Relaxed structures from a DFT study of these cases:
- Pt on Si's site with added H near the interface of HfO2/SiO2 on Si0.75Ge0.25(001) strained to Si
- Pt on Si's site near the interface of HfO2/SiO2 on Si0.75Ge0.25(001) strained to Si

They can include metastable forms and reference structures, such as a clean host or a free molecule. Learned potentials proposed many of the starting structures, and made any amorphous part.

A periodic cell (Ge22H5Hf33O130PtSi99, charge -4, net moment 1 μB), relaxed in r2SCAN:
290
Lattice="10.8885 0 0 0 10.8885 0 1.0626 -0.3853 38.1647" pbc="T T T"
O 2.824 2.761 0.035
O 8.297 8.116 0.087
Si 4.028 3.859 0.24
Si 9.46 9.255 0.219
Si 1.589 1.739 0.343
Si 1.991 7.059 0.315
Si 4.06 9.376 0.295
Si 7.189 6.974 0.421
Si 7.494 1.797 0.517
Si 9.119 3.545 0.51
Ge 2.816 0.047 1.544
Si 0.231 8.127 1.495
Si 8.511 0.044 1.626
Si 5.66 2.773 1.584
Si 3.059 5.503 1.64
Ge 5.576 8.172 1.641
Ge 8.279 5.376 1.737
Ge 0.057 2.737 1.769
Si 4.288 1.38 2.924
Ge 1.545 4.204 2.998
Si 9.793 6.779 2.955
Si 1.501 9.51 2.966
Ge 7.018 9.61 2.971
Si 6.881 4.073 3.125
Si 4.317 6.799 3.117
Si 9.751 1.276 3.174
Ge 2.927 2.728 4.345
Ge 8.394 8.146 4.34
Si 2.887 8.189 4.347
Si 5.6 0.044 4.355
Si 8.313 2.693 4.38
Si 0.178 5.499 4.426
Si 5.628 5.463 4.494
Si 0.249 10.831 4.451
Si 6.962 1.363 5.744
Si 9.69 4.077 5.742
Si 1.546 6.847 5.744
Si 4.263 9.546 5.734
Si 1.576 1.359 5.78
Si 4.243 4.101 5.781
Si 7.022 6.81 5.799
Si 9.731 9.512 5.765
Si 2.95 0.035 7.141
Ge 8.342 -0.01 7.129
Ge 5.599 2.711 7.138
Si 11.066 2.722 7.106
Si 5.635 8.184 7.111
Ge 2.88 5.476 7.154
Si 8.383 5.454 7.152
Ge 11.051 8.138 7.167
Si 9.734 1.369 8.504
Si 1.488 4.089 8.511
Ge 6.984 4.112 8.546
Si 4.304 6.835 8.513
Si 6.983 9.495 8.528
Ge 1.557 9.563 8.534
Si 4.27 1.355 8.568
Si 9.698 6.782 8.588
Si 5.686 -0.002 9.892
Si 11.025 0 9.905
Ge 8.327 2.65 9.946
Si 2.905 2.796 9.852
Si 11.055 5.424 9.947
Si 5.573 5.463 9.92
Si 8.328 8.155 9.94
Ge 2.948 8.169 9.952
Si 1.556 1.385 11.127
Si 4.305 4.036 11.292
Si 9.649 4.104 11.298
Si 1.537 6.791 11.32
Si 6.968 6.783 11.3
Si 9.668 9.539 11.343
Si 4.355 9.573 11.28
Si 6.891 1.353 11.366
H 6.619 3.848 11.851
Ge 2.989 0.147 12.537
Ge 11.048 2.661 12.529
Si 2.999 5.492 12.646
Pt 5.739 2.852 12.738
Ge 5.675 8.186 12.731
Si 11.086 8.188 12.694
Si 8.291 0.017 12.756
Ge 8.33 5.477 12.78
Si 1.648 9.603 13.84
Ge 1.588 4.056 13.861
Si 4.381 1.404 14.03
Si 9.736 1.343 14.054
Si 9.764 6.864 14.112
Si 4.251 6.865 14.159
Si 7.003 4.106 14.272
Ge 7.023 9.555 14.323
Si 2.668 2.456 15.197
Si 10.979 5.213 15.238
Si 0.536 0.183 15.261
Si 3.259 8.74 15.301
Si 8.758 3.03 15.365
Si 5.011 10.427 15.36
Si 5.902 5.791 15.473
Si 8.254 7.89 15.629
O 1.544 1.382 15.75
O 9.943 4.08 15.896
O 7.01 6.895 15.979
H 0.884 5.834 16.328
O 3.053 3.303 16.555
O 8.247 2.199 16.705
O 11.182 10.236 16.68
H 5.26 -0.125 16.798
O 2.467 8.619 16.793
O 5.133 5.434 16.891
O 8.914 8.124 17.145
Si 1.281 9.354 17.628
Si 2.599 3.384 18.089
O 6.481 3.536 18.089
Si 7.88 2.72 18.176
O 10.04 5.93 18.175
O 1.08 3.984 18.262
Si 5.32 4.651 18.266
Si 9.8 7.524 18.357
O 11.236 8.265 18.396
O 2.684 1.909 18.73
O 9.224 3.49 18.715
O 3.833 4.209 18.786
Si 10.511 4.506 18.805
O 1.976 10.259 18.791
O 7.486 1.5 19.149
O 5.94 5.57 19.461
Si 2.069 0.744 19.633
O 9.03 7.751 19.81
O 0.567 1.251 20.028
O 6.675 10.06 20.148
Si 7.551 0.528 20.418
O 10.732 4.754 20.388
O 9.144 0.215 20.618
O 2.935 0.551 20.986
Si 6.376 5.168 20.964
Si 10.41 1.006 21.206
O 7.815 4.503 21.244
Si 9.19 7.972 21.405
Hf 5.99 8.783 21.467
O 5.272 4.133 21.593
O 6.377 6.632 21.683
O 7.1 1.187 21.815
O 3.23 5.728 21.828
O 10.339 8.936 21.827
O 10.04 2.389 22.049
Hf 9.707 4.439 21.969
O 4.138 8.195 21.979
O 9.309 6.551 22.242
O 7.841 8.542 22.222
O 2.828 3.121 22.29
Si 3.874 4.335 22.341
O 1.551 7.689 22.317
O 11.094 0.268 22.482
Si 3.016 7.167 22.52
O 5.382 10.249 22.728
Hf 3.147 1.009 22.886
O 11.269 4.784 23.293
Hf 0.712 9.224 23.309
Hf 7.568 6.608 23.501
O 2.615 9.947 23.452
Hf 6.588 0.819 23.7
O 4.873 1.905 23.685
O 1.618 1.784 23.898
O 3.837 4.547 24.005
O 6.448 4.978 23.984
Hf 10.447 1.518 24.112
O 8.843 4.841 24.111
O 8.425 1.954 24.177
O 3.356 7.176 24.184
O 5.872 7.591 24.203
Hf 1.829 3.807 24.319
Hf 4.449 9.186 24.318
O 11.456 7.822 24.833
Hf 10.416 6.017 24.877
O 8.735 7.435 24.931
O 10.67 10.589 24.896
O 6.277 10.104 25.024
Hf 5.023 5.903 25.149
Hf 7.484 3.577 25.171
O 3.791 0.266 25.275
O 10.998 3.035 25.409
O 1.375 5.463 25.585
O 6.531 1.677 25.658
Hf 4.497 2.217 25.822
O 2.68 3.028 26.056
O 5.565 4 26.113
Hf 2.129 7.289 26.193
O 3.679 8.691 26.17
O 6.706 6.254 26.463
O 3.737 5.986 26.671
O 8.606 9.758 26.696
O 9.826 5.969 26.758
Hf 8.323 7.615 26.941
Hf 6.661 10.603 26.943
Hf 10.511 10.387 26.956
O 1.522 0.75 27.069
O 7.985 3.735 27.06
O 1.297 9.101 27.063
Hf 3.119 10.42 27.113
O 9.957 1.428 27.202
Hf 0.955 2.663 27.319
O 4.641 1.123 27.545
O 6.667 8.688 27.755
Hf 6.523 4.943 28.048
O 1.919 6.862 28.242
O 10 7.923 28.172
O 7.243 1.133 28.329
O 10.386 3.88 28.364
Hf 8.86 2.459 28.517
O 2.243 3.759 28.493
O 4.899 3.782 28.691
Hf 3.398 5.444 28.669
O 8.053 6.14 28.712
Hf 9.982 5.827 28.887
O 5.212 6.431 28.994
O 10.61 10.314 29.045
O 2.76 9.696 29.094
Hf 0.836 8.498 29.154
Hf 5.579 1.926 29.319
O 0.909 1.85 29.539
Hf 5.758 8.358 29.51
O 7.294 3.458 29.552
O 5.412 10.505 29.775
O 3.735 1.521 30.088
O 11.056 6.916 30.284
O 9.251 1.853 30.423
Hf 2.34 2.955 30.373
O 7.345 8.183 30.54
O 2.872 5.107 30.55
Hf 3.633 10.379 30.703
Hf 10.879 0.469 30.751
O 9.531 4.636 30.907
O 4.429 8.499 31.079
O 11.75 9.344 31.072
O 5.835 2.525 31.397
Hf 7.91 3.231 31.539
O 1.934 0.835 31.766
O 1.04 3.668 31.836
Si 10.557 4.478 32.133
Si 7.68 8.392 32.101
O 3.481 3.373 32.245
O 7.065 4.928 32.222
Hf 11.132 7.848 32.31
O 2.374 7.203 32.414
O 9.14 7.828 32.365
O 9.859 0.098 32.453
O 7.442 9.944 32.467
Hf 2.49 5.173 32.625
Si 4.82 2.597 32.672
O 7.778 1.697 32.778
O 11.213 5.793 32.795
O 6.481 7.582 32.937
O 3.196 9.826 32.88
O 4.25 1.103 33.023
Si 8.381 0.242 33.086
O 4.709 5.929 33.088
Hf 4.038 7.939 33.116
Si 2.732 0.465 33.155
O 9.735 3.565 33.231
Si 6.358 5.923 33.247
O 5.424 3.309 34.009
O 11.16 8.712 34.093
O 1.903 0.771 34.465
O 2.434 5.178 34.582
O 8.221 0.051 34.704
O 7.163 5.811 34.659
Si 9.953 3.412 34.897
O 3.397 7.59 34.972
O 11.486 2.868 35.213
O 8.76 2.478 35.416
O 9.608 4.893 35.427
O 9.232 7.445 35.384
O 3.462 2.532 35.461
Si 5.09 2.791 35.543
Si 10.729 8.119 35.528
Si 1.935 1.946 35.599
Si 8.459 6.04 35.631
Si 2.422 6.429 35.61
Si 7.774 1.215 35.739
O 6.162 1.549 35.663
O 11.792 6.945 35.848
O 5.421 3.789 36.781
O 10.801 9.185 36.772
O 1.846 1.242 37.045
O 2.816 5.859 37.075
O 7.835 5.971 37.119
O 8.095 0.741 37.229
H 5.776 9.562 37.248
H 10.679 3.61 37.356
O 4.012 7.896 37.953

A periodic cell (Ge22H5Hf33O130PtSi99, charge -3), relaxed in r2SCAN:
290
Lattice="10.8885 0 0 0 10.8885 0 1.0626 -0.3853 38.1647" pbc="T T T"
O 2.825 2.764 0.051
O 8.298 8.13 0.106
Si 4.028 3.863 0.225
Si 9.461 9.269 0.206
Si 1.581 1.746 0.331
Si 1.986 7.059 0.301
Si 4.057 9.386 0.29
Si 7.19 6.981 0.41
Si 7.487 1.801 0.495
Si 9.123 3.565 0.494
Ge 2.812 0.054 1.544
Si 0.228 8.134 1.496
Si 8.498 0.047 1.634
Si 5.657 2.772 1.592
Si 3.054 5.503 1.638
Ge 5.574 8.176 1.638
Ge 8.284 5.385 1.735
Ge 0.053 2.75 1.766
Si 4.286 1.378 2.931
Ge 1.547 4.204 3.003
Si 9.796 6.784 2.961
Si 1.503 9.513 2.97
Ge 7.01 9.608 2.977
Si 6.894 4.073 3.126
Si 4.321 6.795 3.114
Si 9.753 1.282 3.173
Si 5.6 0.044 4.368
Ge 2.925 2.729 4.358
Si 8.321 2.699 4.411
Si 0.183 5.502 4.434
Si 2.894 8.189 4.364
Ge 8.393 8.151 4.351
Si 5.632 5.455 4.508
Si 0.243 10.832 4.465
Si 4.265 9.55 5.749
Si 1.571 1.361 5.793
Si 6.958 1.364 5.761
Si 4.239 4.103 5.794
Si 9.698 4.09 5.762
Si 7.022 6.813 5.809
Si 1.545 6.851 5.759
Si 9.725 9.517 5.782
Si 11.068 2.727 7.128
Si 5.636 8.185 7.126
Si 2.946 0.035 7.156
Ge 8.339 -0.006 7.153
Ge 5.597 2.715 7.155
Ge 2.88 5.479 7.171
Si 8.386 5.461 7.17
Ge 11.049 8.142 7.183
Si 9.736 1.371 8.526
Si 1.495 4.087 8.53
Si 4.307 6.835 8.528
Si 6.987 9.489 8.549
Si 4.272 1.35 8.58
Ge 6.988 4.114 8.558
Si 9.704 6.782 8.609
Ge 1.558 9.561 8.553
Si 5.682 -0.008 9.908
Si 11.029 0.002 9.925
Si 2.908 2.786 9.867
Si 5.583 5.467 9.933
Ge 8.327 2.657 9.968
Si 11.061 5.42 9.967
Ge 2.953 8.166 9.97
Si 8.335 8.155 9.963
Si 1.562 1.381 11.149
Si 4.317 4.03 11.29
Si 9.655 4.103 11.321
Si 1.547 6.785 11.338
Si 6.974 6.782 11.323
Si 4.356 9.568 11.3
Si 6.878 1.361 11.374
Si 9.668 9.547 11.363
H 6.607 3.885 11.894
Ge 11.055 2.658 12.55
Ge 2.991 0.139 12.56
Si 3.017 5.483 12.674
Ge 5.681 8.187 12.75
Si 11.094 8.189 12.712
Si 8.284 0.028 12.784
Pt 5.739 2.858 12.761
Ge 8.339 5.477 12.802
Ge 1.598 4.052 13.881
Si 1.653 9.598 13.869
Si 4.389 1.394 14.049
Si 9.747 1.339 14.075
Si 9.778 6.862 14.126
Si 4.257 6.872 14.181
Si 7.013 4.106 14.298
Ge 7.029 9.551 14.345
Si 2.68 2.455 15.222
Si 0.543 0.176 15.294
Si 10.992 5.214 15.256
Si 3.263 8.743 15.336
Si 8.772 3.023 15.387
Si 5.02 10.424 15.386
Si 5.903 5.796 15.496
Si 8.27 7.886 15.644
O 1.555 1.379 15.759
O 9.951 4.082 15.901
O 7.026 6.889 15.985
H 0.903 5.833 16.341
O 3.069 3.289 16.58
O 8.267 2.19 16.722
O 11.2 10.245 16.718
H 5.272 -0.117 16.82
O 2.481 8.633 16.827
O 5.126 5.455 16.908
O 8.937 8.118 17.148
Si 1.296 9.363 17.675
Si 2.615 3.369 18.118
O 6.502 3.563 18.054
Si 7.885 2.728 18.187
O 10.067 5.922 18.171
O 1.093 3.967 18.278
Si 5.329 4.657 18.277
Si 9.816 7.513 18.367
O 11.246 8.264 18.42
O 9.234 3.49 18.727
O 2.714 1.898 18.764
O 3.848 4.206 18.801
Si 10.526 4.501 18.82
O 1.989 10.261 18.844
O 7.449 1.525 19.159
O 5.953 5.564 19.475
Si 2.097 0.747 19.692
O 9.021 7.722 19.805
O 0.595 1.27 20.064
O 6.687 10.06 20.136
Si 7.556 0.531 20.41
O 10.744 4.763 20.399
O 9.157 0.239 20.566
Si 6.383 5.17 20.981
O 2.948 0.565 21.053
Si 10.403 1.02 21.208
O 7.827 4.518 21.267
Si 9.2 7.971 21.396
Hf 6 8.785 21.457
O 5.281 4.135 21.612
O 6.375 6.639 21.691
O 7.129 1.172 21.821
O 3.25 5.734 21.849
O 10.363 8.938 21.767
Hf 9.723 4.451 21.986
O 4.145 8.21 22.026
O 10.033 2.403 22.052
O 7.854 8.547 22.213
O 2.842 3.128 22.338
O 9.327 6.565 22.259
O 1.548 7.68 22.318
Si 3.889 4.341 22.371
O 11.033 0.265 22.5
Si 3.014 7.172 22.535
O 5.429 10.236 22.728
Hf 3.161 1.027 22.973
O 11.282 4.794 23.315
Hf 0.696 9.225 23.291
O 2.586 9.94 23.443
Hf 7.573 6.62 23.5
Hf 6.609 0.82 23.703
O 4.949 1.942 23.704
O 1.573 1.796 23.903
O 3.845 4.563 24.034
O 6.453 4.994 23.992
Hf 10.426 1.527 24.114
O 8.846 4.856 24.124
O 8.41 1.985 24.17
O 3.343 7.19 24.208
O 5.875 7.6 24.207
Hf 1.84 3.802 24.344
Hf 4.436 9.191 24.291
O 11.453 7.822 24.823
Hf 10.421 6.023 24.89
O 8.722 7.452 24.945
O 10.633 10.591 24.9
O 6.207 10.125 25.063
O 3.716 0.329 25.195
Hf 7.48 3.591 25.174
Hf 5.029 5.921 25.155
O 10.981 3.061 25.422
O 1.369 5.475 25.624
O 6.567 1.667 25.704
Hf 4.503 2.205 25.821
O 2.678 3.021 26.095
O 5.575 4.02 26.126
Hf 2.137 7.311 26.18
O 3.7 8.748 26.19
O 6.687 6.279 26.483
O 3.742 6.019 26.68
O 8.575 9.78 26.692
O 9.791 5.997 26.769
Hf 6.73 -0.249 26.934
Hf 8.283 7.61 26.938
Hf 10.492 10.409 26.948
O 1.445 0.77 27.029
O 1.263 9.115 27.032
Hf 3.03 10.473 27.046
O 7.987 3.759 27.064
O 9.917 1.449 27.198
Hf 0.925 2.705 27.315
O 4.716 0.921 27.503
O 6.53 8.767 27.73
Hf 6.494 4.922 28.043
O 1.917 6.895 28.237
O 9.963 7.955 28.174
O 7.269 1.129 28.359
O 10.373 3.911 28.367
Hf 8.856 2.49 28.523
O 2.21 3.797 28.497
O 4.863 3.744 28.677
Hf 3.377 5.463 28.661
O 8.015 6.167 28.708
Hf 9.945 5.855 28.889
O 5.209 6.408 29.01
O 2.742 9.718 29.032
O 10.599 10.334 29.042
Hf 0.819 8.512 29.133
Hf 5.57 1.894 29.3
O 0.905 1.866 29.522
O 7.274 3.468 29.548
Hf 5.76 8.327 29.537
O 5.396 10.474 29.787
O 3.713 1.504 30.038
O 11.039 6.94 30.277
O 9.255 1.881 30.432
Hf 2.344 2.966 30.355
O 7.369 8.195 30.536
O 2.875 5.124 30.552
Hf 10.878 0.489 30.739
Hf 3.6 10.361 30.662
O 9.512 4.656 30.901
O 4.394 8.473 31.054
O 0.892 9.358 31.053
O 5.829 2.511 31.382
Hf 7.897 3.236 31.531
O 1.936 0.849 31.754
O 1.034 3.677 31.814
Si 10.552 4.489 32.114
Si 7.69 8.402 32.101
O 3.48 3.375 32.23
O 7.057 4.93 32.222
Hf 11.141 7.861 32.292
O 9.858 0.097 32.438
O 2.367 7.208 32.419
O 9.148 7.842 32.377
O 7.438 9.951 32.466
Hf 2.483 5.176 32.611
Si 4.818 2.599 32.658
O 7.777 1.705 32.782
O 11.21 5.802 32.779
O 6.48 7.59 32.922
O 3.199 9.832 32.859
O 4.25 1.113 33.032
Si 8.383 0.248 33.074
Si 2.737 0.471 33.139
O 4.707 5.938 33.091
Hf 4.032 7.945 33.107
O 9.738 3.574 33.219
Si 6.355 5.933 33.241
O 5.422 3.315 33.997
O 11.175 8.716 34.087
O 1.907 0.775 34.454
O 2.425 5.183 34.576
O 8.235 0.058 34.697
O 7.166 5.826 34.653
Si 9.957 3.424 34.878
O 3.397 7.598 34.97
O 11.487 2.874 35.206
O 8.764 2.495 35.412
O 9.616 4.903 35.418
O 9.238 7.457 35.388
O 3.465 2.536 35.466
Si 5.091 2.794 35.526
Si 10.737 8.128 35.518
Si 1.936 1.951 35.582
Si 8.466 6.05 35.617
Si 2.422 6.434 35.598
Si 7.781 1.228 35.716
O 6.169 1.558 35.657
O 11.798 6.959 35.864
O 5.422 3.788 36.774
O 10.798 9.198 36.766
O 1.842 1.253 37.037
O 2.825 5.859 37.064
O 7.847 5.975 37.112
O 8.105 0.753 37.211
H 5.773 9.57 37.244
H 10.685 3.61 37.337
O 4.008 7.903 37.964

A periodic cell (Ge22H5Hf33O130PtSi99, charge -2, net moment 1 μB), relaxed in r2SCAN:
290
Lattice="10.8885 0 0 0 10.8885 0 1.0626 -0.3853 38.1647" pbc="T T T"
O 2.825 2.763 0.052
O 8.296 8.13 0.104
Si 4.03 3.861 0.22
Si 9.459 9.268 0.202
Si 1.58 1.746 0.327
Si 1.983 7.057 0.297
Si 4.054 9.385 0.282
Si 7.189 6.979 0.404
Si 7.485 1.798 0.488
Si 9.125 3.567 0.486
Ge 2.811 0.053 1.541
Si 0.226 8.135 1.496
Si 8.494 0.045 1.634
Si 5.656 2.77 1.595
Si 3.051 5.501 1.637
Ge 5.573 8.178 1.632
Ge 8.285 5.386 1.733
Ge 0.053 2.751 1.763
Si 4.28 1.377 2.933
Ge 1.542 4.206 3.001
Si 9.792 6.788 2.961
Si 1.5 9.517 2.968
Ge 7.005 9.609 2.975
Si 6.891 4.08 3.125
Si 4.318 6.798 3.109
Si 9.748 1.287 3.171
Si 5.597 0.045 4.37
Ge 2.919 2.731 4.36
Si 8.319 2.704 4.42
Si 0.183 5.505 4.434
Si 2.891 8.192 4.365
Ge 8.388 8.154 4.353
Si 5.629 5.458 4.51
Si 0.237 10.835 4.468
Si 1.568 1.361 5.796
Si 6.959 1.362 5.764
Si 4.239 4.1 5.796
Si 9.702 4.092 5.765
Si 1.547 6.849 5.76
Si 7.023 6.814 5.813
Si 4.264 9.549 5.752
Si 9.724 9.515 5.784
Si 11.065 2.727 7.133
Si 5.637 8.19 7.133
Si 2.943 0.032 7.158
Ge 8.34 -0.006 7.156
Ge 5.598 2.715 7.157
Ge 2.881 5.477 7.173
Si 8.389 5.464 7.173
Ge 11.051 8.142 7.185
Si 9.728 1.375 8.532
Si 1.49 4.092 8.533
Si 4.303 6.84 8.529
Si 4.266 1.352 8.577
Ge 6.988 4.119 8.556
Si 9.703 6.789 8.613
Si 6.985 9.498 8.554
Ge 1.553 9.564 8.557
Si 5.673 -0.003 9.91
Si 11.024 0.007 9.93
Si 2.902 2.785 9.865
Si 5.587 5.475 9.93
Ge 8.322 2.667 9.973
Si 11.061 5.425 9.97
Ge 2.949 8.168 9.972
Si 8.331 8.161 9.966
Si 1.56 1.383 11.154
Si 4.324 4.024 11.275
Si 9.656 4.108 11.324
Si 1.556 6.78 11.341
Si 6.975 6.788 11.326
Si 4.352 9.569 11.303
Si 6.869 1.369 11.376
Si 9.665 9.552 11.366
H 6.588 3.918 11.919
Ge 2.989 0.139 12.562
Ge 11.055 2.662 12.552
Si 3.028 5.473 12.683
Si 11.097 8.189 12.712
Si 8.277 0.037 12.797
Pt 5.735 2.865 12.769
Ge 8.345 5.487 12.803
Ge 5.68 8.192 12.752
Ge 1.597 4.052 13.886
Si 1.652 9.598 13.87
Si 9.75 1.343 14.079
Si 4.389 1.387 14.052
Si 9.781 6.869 14.131
Si 4.26 6.875 14.183
Si 7.024 4.115 14.3
Ge 7.025 9.553 14.351
Si 2.68 2.456 15.224
Si 0.545 0.176 15.296
Si 10.996 5.222 15.262
Si 3.26 8.741 15.339
Si 8.778 3.027 15.39
Si 5.017 10.423 15.395
Si 5.905 5.8 15.497
Si 8.27 7.89 15.648
O 1.56 1.375 15.761
O 9.954 4.089 15.906
O 7.032 6.887 15.987
H 0.907 5.84 16.346
O 3.073 3.29 16.58
O 8.268 2.197 16.723
O 11.198 10.244 16.718
H 5.267 -0.116 16.828
O 2.476 8.628 16.828
O 5.129 5.453 16.907
O 8.934 8.126 17.154
Si 1.293 9.362 17.674
Si 2.615 3.374 18.117
O 6.501 3.563 18.065
Si 7.887 2.733 18.188
O 10.063 5.927 18.172
O 1.093 3.972 18.275
Si 5.329 4.659 18.278
Si 9.813 7.518 18.369
O 11.243 8.268 18.426
O 9.234 3.495 18.732
O 2.712 1.904 18.767
O 3.847 4.211 18.803
Si 10.527 4.506 18.816
O 1.99 10.262 18.839
O 7.46 1.523 19.156
O 5.953 5.571 19.474
Si 2.09 0.749 19.682
O 9.02 7.726 19.811
O 0.586 1.269 20.054
O 6.683 10.067 20.144
Si 7.55 0.542 20.414
O 10.749 4.769 20.397
O 9.146 0.244 20.597
O 2.938 0.565 21.048
Si 6.383 5.174 20.979
Si 10.406 1.025 21.21
O 7.828 4.529 21.274
Si 9.2 7.977 21.398
Hf 6.002 8.787 21.456
O 5.283 4.139 21.612
O 6.372 6.644 21.692
O 7.104 1.192 21.818
O 3.251 5.743 21.841
O 10.357 8.949 21.776
Hf 9.728 4.459 21.979
O 10.039 2.409 22.057
O 4.15 8.218 22.053
O 7.85 8.55 22.218
O 2.842 3.132 22.337
O 9.331 6.572 22.265
O 1.549 7.687 22.317
Si 3.887 4.348 22.363
O 11.054 0.275 22.498
Si 3.012 7.174 22.537
O 5.42 10.246 22.731
Hf 3.151 1.027 22.957
O 11.287 4.801 23.316
Hf 0.696 9.229 23.291
O 2.588 9.944 23.449
Hf 7.574 6.617 23.496
Hf 6.595 0.829 23.695
O 4.927 1.944 23.721
O 1.584 1.803 23.908
O 3.841 4.575 24.026
O 6.458 4.991 23.993
Hf 10.431 1.532 24.11
O 8.851 4.856 24.126
O 8.41 1.977 24.17
O 3.34 7.191 24.213
O 5.876 7.597 24.216
Hf 1.842 3.812 24.342
Hf 4.44 9.183 24.282
O 11.455 7.823 24.824
Hf 10.422 6.026 24.89
O 8.719 7.448 24.95
O 10.629 10.594 24.895
O 6.209 10.13 25.06
O 3.713 0.329 25.206
Hf 7.493 3.592 25.173
Hf 5.032 5.914 25.154
O 10.986 3.063 25.422
O 1.369 5.475 25.631
O 6.575 1.661 25.706
Hf 4.519 2.193 25.845
O 2.694 3.012 26.084
O 5.581 4.009 26.117
Hf 2.145 7.312 26.174
O 3.707 8.759 26.19
O 6.688 6.272 26.49
O 3.747 6.016 26.677
O 8.585 9.771 26.686
O 9.784 5.993 26.769
Hf 6.78 -0.247 26.921
Hf 8.284 7.591 26.939
Hf 10.505 10.411 26.945
O 1.443 0.768 27.017
O 1.268 9.114 27.029
Hf 3.021 10.473 27.05
O 7.989 3.753 27.067
O 9.915 1.445 27.197
Hf 0.927 2.706 27.313
O 4.704 0.888 27.509
O 6.497 8.797 27.722
Hf 6.496 4.91 28.048
O 1.928 6.897 28.234
O 9.962 7.946 28.176
O 7.263 1.126 28.357
O 10.377 3.908 28.363
Hf 8.863 2.489 28.53
O 2.216 3.793 28.488
O 4.874 3.703 28.654
Hf 3.374 5.462 28.657
O 8.014 6.164 28.708
Hf 9.944 5.85 28.897
O 5.212 6.393 29.011
O 2.754 9.713 29.025
O 10.605 10.329 29.035
Hf 0.822 8.507 29.132
Hf 5.577 1.88 29.331
O 0.909 1.861 29.511
Hf 5.754 8.323 29.542
O 7.28 3.461 29.554
O 5.397 10.476 29.812
O 3.711 1.499 30.04
O 11.049 6.933 30.272
O 9.262 1.876 30.431
Hf 2.344 2.963 30.354
O 2.883 5.114 30.545
O 7.369 8.193 30.525
Hf 10.883 0.484 30.738
Hf 3.595 10.356 30.669
O 9.517 4.656 30.893
O 4.388 8.463 31.047
O 0.901 9.353 31.047
O 5.832 2.498 31.386
Hf 7.906 3.232 31.54
O 1.934 0.845 31.753
O 1.035 3.675 31.809
Si 10.555 4.49 32.109
Si 7.692 8.394 32.093
O 3.483 3.37 32.225
O 7.054 4.922 32.218
Hf 11.145 7.858 32.293
O 9.861 0.086 32.432
O 2.37 7.203 32.416
O 9.152 7.833 32.363
O 7.442 9.942 32.461
Hf 2.489 5.172 32.612
Si 4.817 2.591 32.661
O 7.782 1.695 32.777
O 11.213 5.8 32.776
O 6.481 7.582 32.91
O 3.196 9.827 32.857
O 4.247 1.106 33.031
Si 8.387 0.238 33.071
Si 2.733 0.465 33.141
O 4.705 5.933 33.089
Hf 4.033 7.94 33.111
O 9.734 3.573 33.208
Si 6.354 5.927 33.237
O 5.423 3.31 33.995
O 11.174 8.714 34.084
O 1.904 0.77 34.454
O 2.422 5.179 34.574
O 7.165 5.823 34.648
O 8.238 0.052 34.693
Si 9.955 3.421 34.87
O 3.395 7.592 34.968
O 11.484 2.872 35.196
O 8.761 2.493 35.401
O 9.616 4.902 35.408
O 9.236 7.455 35.382
O 3.464 2.532 35.461
Si 5.091 2.788 35.524
Si 10.734 8.127 35.515
Si 1.933 1.95 35.579
Si 8.466 6.048 35.611
Si 2.418 6.43 35.597
Si 7.78 1.225 35.708
O 6.168 1.552 35.652
O 11.796 6.958 35.862
O 5.423 3.784 36.77
O 10.795 9.198 36.762
O 1.837 1.258 37.036
O 2.822 5.855 37.062
O 7.849 5.971 37.107
O 8.107 0.755 37.204
H 5.768 9.569 37.236
H 10.678 3.608 37.326
O 4.005 7.901 37.96
